Calculated properties

crystal, space group, case, theory, principal ¹⁴N hyperfine value (smallest in size) [MHz], principal ¹⁴N hyperfine value (middle in size) [MHz], principal ¹⁴N hyperfine value (largest in size) [MHz], core-polarization part of the isotropic ¹⁴N hyperfine coupling [MHz]
β-Si3N4, "P63/m, No. 176", "Ti_Si–H_i center, charge 0, spin 1/2, about Cs symmetry, nucleus: N with 2 Si at 1.67 Å and 1 Ti at 1.91 Å, 1.91 Å from the atom with the most spin", hybrid DFT (HSE06), -2.79, -4.99, -6.79, 0.07
Si2N2O, "Cmc21, No. 36", "V_O–V_Si center, charge -3, spin 1/2, about C1 symmetry, nucleus: N with 3 Si at 1.72 to 1.74 Å, 1.74 Å from the atom with the most spin", hybrid DFT (HSE06), 19.9, 20.2, 29.7, -2.69
GaN, -, "Ge_N, charge +2, spin 3/2, about C3v symmetry, nucleus: N with 4 Ga at 1.90 to 1.97 Å, 3.25 Å from the atom with the most spin, mean of 6 alike", hybrid DFT (HSE06), 1.84, 1.86, 6.41, -1.42
AlN, -, "B_Al, charge +1, spin 1/2, about Cs symmetry, nucleus: N with 1 B at 1.53 Å and 3 Al at 1.96 to 1.98 Å, 3.21 Å from the atom with the most spin, mean of 2 alike", hybrid DFT (HSE06), 0.05, 0.08, 3.00, -0.85
cubic BN, -, "V_N, charge 0, spin 1/2, about D2d symmetry, nucleus: N with 4 B at 1.56 to 1.60 Å, 1.6 Å from the atom with the most spin, mean of 4 alike", hybrid DFT (HSE06), -0.99, -1.88, -1.89, -0.05
α-quartz SiO2, "P3221, No. 154", "Ga_Si–N_O center, charge -1, spin 1/2, about C1 symmetry, nucleus: N with 1 Si at 1.69 Å and 1 Ga at 1.87 Å, part of the defect and with the most spin", hybrid DFT (HSE06), -16.6, -17.6, 103, -39.5